Computed values

Task: estimate the r²SCAN result for Pb2Al6SnSi6O24 (No. 147).
Answer: net magnetic moment 0.00 μB per atom

Q: What does r²SCAN give for TiCoBi (No. 216)?
A: The net magnetic moment is 0.00 μB per atom.

Task: estimate the r²SCAN+D4 result for YAgThTe4 (No. 11).
Answer: net magnetic moment 0.00 μB per atom

Task: estimate the r²SCANh result for Cu6Cd5PtAl6S18 (No. 8).
Answer: net magnetic moment 0.00 μB per atom

Task: estimate the r²SCAN result for Zr5Ge4 (No. 92).
Answer: net magnetic moment 0.00 μB per atom

Q: What does r²SCAN+U give for Sr2Ca3V3O13 (P-6)?
A: The net magnetic moment is 0.00 μB per atom.

Q: What does r²SCAN give for Mo5CuZn3Al11 (No. 5)?
A: The net magnetic moment is 0.00 μB per atom.

Q: What does HSEsol give for La2SnO (C2/c)?
A: The net magnetic moment is 0.00 μB per atom.

Task: estimate the r²SCAN+rVV10 result for CdZnIn4Se4S4 (No. 6).
Answer: net magnetic moment 0.00 μB per atom

Task: estimate the r²SCAN result for Ca2HfGeO6 (No. 14).
Answer: net magnetic moment 0.00 μB per atom

Task: estimate the r²SCAN result for CsSc4Ir12Be2Ge2 (No. 139).
Answer: net magnetic moment 0.00 μB per atom

Q: What does GGA-PBEsol give for Ca3Al2Ge3O12 garnet?
A: The net magnetic moment is 0.00 μB per atom.

Task: estimate the r²SCAN result for Ta3V14S32 (No. 156) (remark: the magnetic order is undecided).
Answer: net magnetic moment 0.00 μB per atom

Task: estimate the r²SCAN+U result for Ni15VSi8O32 (No. 8).
Answer: net magnetic moment 0.00 μB per atom

Task: estimate the r²SCAN+rVV10 result for Sc4Si3 (No. 220).
Answer: net magnetic moment 0.00 μB per atom

Task: estimate the r²SCAN result for Mg2BeZn3P4 (No. 164).
Answer: net magnetic moment 0.00 μB per atom

Q: What does r²SCAN give for LuB3C3 (P63/mcm)?
A: The net magnetic moment is 0.00 μB per atom.

Task: estimate the r²SCAN result for Y3Pd7Si9 (C2).
Answer: net magnetic moment 0.00 μB per atom

Task: estimate the r²SCAN result for Ni3Ga3Ge2 (R-3m).
Answer: net magnetic moment 0.00 μB per atom

Task: estimate the r²SCAN result for AgScSnSe4 (No. 74).
Answer: net magnetic moment 0.00 μB per atom

Task: estimate the r²SCAN+rVV10 result for Ru2TeS3 (No. 146).
Answer: net magnetic moment 0.00 μB per atom

Q: What does r²SCAN give for MgZr16HgC8Te6 (No. 174)?
A: The net magnetic moment is 0.00 μB per atom.

Task: estimate the r²SCAN result for Zn4In8Se15S (No. 156).
Answer: net magnetic moment 0.00 μB per atom

Q: What does r²SCAN give for NaZr5N7 (No. 63)?
A: The net magnetic moment is 0.00 μB per atom.

Task: estimate the r²SCAN result for Ta3Co2Ir9Zn4 (No. 65).
Answer: net magnetic moment 0.00 μB per atom

Task: estimate the r²SCAN+rVV10 result for NiAs-type titanium monoantimonide (remark: the magnetic order is undecided).
Answer: net magnetic moment 0.00 μB per atom

Q: What does r²SCAN+rVV10 give for GaGeSb (No. 164)?
A: The net magnetic moment is 0.00 μB per atom.

Q: What does HSE give for SrLaAlTiO6 (No. 99)?
A: The net magnetic moment is 0.00 μB per atom.

Task: estimate the SCAN result for HfGeO4 (I41/a).
Answer: net magnetic moment 0.00 μB per atom

Task: estimate the r²SCAN result for TaPt9Sn2 (No. 194).
Answer: net magnetic moment 0.00 μB per atom

Q: What does r²SCAN give for Li3Sc2Ir3 (No. 123)?
A: The net magnetic moment is 0.00 μB per atom.

Q: What does r²SCAN+rVV10 give for AlGeAsO6 (No. 7)?
A: The net magnetic moment is 0.00 μB per atom.